compound; system; functional; surface energy [J/m2]
(11-20) η-Hf3N2 surface; d_slab = 11.3 Å; PBE; 2.40